With PET-OMAD-S (machine-learned potential), we obtain for ordered Sn₀.₅Ge₁.₅C (P3m1) ((0001) biaxial strain, ε = -0.8%) an elastic strain energy of 1.434 meV per atom and an avg. in-plane stress (+ = tension) of -1.740 GPa.
Calculations on wurtzite indium monophosphide ((101̄0) biaxial strain, ε = -1.5%) with optB88-vdW yield an elastic strain energy of 4.343 meV per atom and an avg. in-plane stress (+ = tension) of -1.748 GPa.
With PET-OMat-S (machine-learned potential), we obtain for Ba₃Lu₄O₉ (R3) (uniaxially strained by +1.5% along [11̄00], zero transverse strain) an elastic strain energy of 2.370 meV per atom and a uniaxial stress (tension positive) of 3.013 GPa.
With PET-MAD-S 1.6+D3(BJ) (machine-learned potential), we obtain for magnesium monosulfide (P4₂/mnm) (+2% (110) biaxial strain, out-of-plane dimension fixed) an elastic strain energy of 7.494 meV per atom and an avg. in-plane stress (+ = tension) of 2.495 GPa.
With rev-vdW-DF2, we obtain for 2H-tungsten(IV) sulfide (P6₃/mmc) (shear strain of +3.6% between the [0001] and [112̄0] directions) an elastic strain energy of 1.202 meV per atom and a shear component of the stress tensor of 0.565 GPa.
With rigid-ion Morse (force field), we obtain for akimotoite (magnesium metasilicate) (R3̄) (shear strain of +6.75% between the [112̄0] and [0001] directions) an elastic strain energy of 8.990 meV per atom and a shear component of the stress tensor of 4.674 GPa.
With PET-OMAD-S (machine-learned potential), we obtain for KInCl₃ (R3) ((0001) biaxial strain, ε = +0.5%) an elastic strain energy of 0.118 meV per atom and an avg. in-plane stress (+ = tension) of 0.135 GPa.
Calculations on L10 NiFe (P4/mmm) (+3% uniaxial strain along [100]) with MACE-MPA-0 (machine-learned potential) yield an elastic strain energy of 7.172 meV per atom and a uniaxial stress (tension positive) of 6.329 GPa.
Calculations on pyrochlore lutetium dititanate (Fd3̄m) (under uniaxial strain of -1% in the [001] direction) with r²SCAN yield an elastic strain energy of 1.131 meV per atom and a uniaxial stress (tension positive) of -3.187 GPa.
Calculations on LiZnPO4 (I-4) (+1% uniaxial strain along [100], other dimensions held) with MACE-MPA-0 (machine-learned potential) yield an elastic strain energy of 0.368 meV per atom and a uniaxial stress (tension positive) of 0.948 GPa.
With vdW-DF-cx, we obtain for CaIrO3-type magnesium metagermanate ((010) biaxial strain, ε = +1%) an elastic strain energy of 2.237 meV per atom and an avg. in-plane stress (+ = tension) of 4.239 GPa.
With GGA-PBEsol, we obtain for fluorite calcium difluoride (shear strain of +1.12% between the [110] and [001] directions) an elastic strain energy of 0.171 meV per atom and a shear component of the stress tensor of 0.368 GPa.
Calculations on ordered BaSe₀.₂₅S₀.₅Te₀.₂₅ (Pmmm) (uniaxially strained by +1.5% along [001], zero transverse strain) with MACE-MPA-0 (machine-learned potential) yield an elastic strain energy of 1.752 meV per atom and a uniaxial stress (tension positive) of 0.987 GPa.
Calculations on Sc2Se3 (Immm) (+1% uniaxial strain along [010]) with PET-OMat-S (machine-learned potential) yield an elastic strain energy of 0.963 meV per atom and a uniaxial stress (tension positive) of 1.226 GPa.
Calculations on B₂Al₄AsSb₅ (P3m1) (shear strain of +2.25% between the [0001] and [11̄00] directions) with BLYP yield an elastic strain energy of 1.352 meV per atom and a shear component of the stress tensor of 0.721 GPa.
Calculations on ordered Sn₀.₅Ge₀.₅ (Pmna) (uniaxially strained by +2% along [010], zero transverse strain) with GFN1-xTB (tight binding) yield an elastic strain energy of 2.990 meV per atom and a uniaxial stress (tension positive) of 1.822 GPa.
Calculations on ordered In₀.₂₅Ga₀.₇₅As (Pmm2) ((010) biaxial strain, ε = +0.5%) with GFN1-xTB (tight binding) yield an elastic strain energy of 0.394 meV per atom and an avg. in-plane stress (+ = tension) of 0.530 GPa.
With MACE-MPA-0+D3(BJ) (machine-learned potential), we obtain for CsCuSe (Cmcm) (under uniaxial strain of +1.2% in the [100] direction) an elastic strain energy of 0.237 meV per atom and a uniaxial stress (tension positive) of 0.179 GPa.
With GFN1-xTB (tight binding), we obtain for ZnCdGa4O8 (C2/m) (+1.2% shear strain between [001] and [010]) an elastic strain energy of 0.110 meV per atom and a shear component of the stress tensor of 0.256 GPa.
With r²SCAN, we obtain for cristobalite-type germanium(IV) oxide (P4₁2₁2) (under uniaxial strain of +2.25% in the [100] direction) an elastic strain energy of 1.050 meV per atom and a uniaxial stress (tension positive) of 1.012 GPa.
Calculations on Cu₇Ge (Fm3̄m) (shear strain of +1.5% between the [110] and [001] directions) with PET-OMAD-S (machine-learned potential) yield an elastic strain energy of 0.586 meV per atom and a shear component of the stress tensor of 1.064 GPa.
With rVV10, we obtain for LuSbI₆ (C2) (+2% (001) biaxial strain, out-of-plane dimension fixed) an elastic strain energy of 3.567 meV per atom and an avg. in-plane stress (+ = tension) of 0.646 GPa.
Calculations on CdZnIn4O8 (R3m) (+1.6% biaxial strain in the (0001) plane) with AM05 yield an elastic strain energy of 5.617 meV per atom and an avg. in-plane stress (+ = tension) of 3.629 GPa.
Calculations on Sn₃Si₄C₃ (R3m) ((0001) biaxial strain, ε = +3%) with PET-OMat-S (machine-learned potential) yield an elastic strain energy of 13.96 meV per atom and an avg. in-plane stress (+ = tension) of 4.020 GPa.